With scalar-relativistic ωB97M-V, we obtain for an isolated neutral Sc–Tl atom pair (lowest state found, impact parameter b = 0, vs. E_cm) (remark: not checked against measurements) a distance of closest approach (at 300 eV) of 0.886 Å, a distance of closest approach (at 1000 eV) of 0.646 Å and a distance of closest approach (at 3000 eV) of 0.457 Å.